Simulation summary

Ba2MgSb2 (No. 72), Mössbauer signal from 121Sb nuclei by r²SCAN+rVV10 => antimony isomer shift referenced to InSb 1.28 mm/s, Sb quadrupole interaction eQV_zz 2.13 mm/s, V_zz at the Sb nucleus -4.85 ×10²¹ V/m², (V_xx − V_yy)/V_zz at the Sb site 0.88